Compound  Space group  Method  Remark  E_mix (ref. SnGeSi2O8 and SnGeHf2O8, both Imm2) [meV atom⁻¹]
Sn2Ge2HfSi3O16  Pmm2  GGA-PBEsol  doubtful: the cell and its end members may not have kept one structure  37.34